DFT-PBEsol gives P at the Σ11 (113)[1-10] STGB in fcc Ir (1.17 solutes per nm² of boundary) (remark: the same calculation in r2SCAN missed its lab check) an energy change on moving the solute from its most stable bulk Ir site to the most stable segregation site (negative if bound) of -0.98 eV.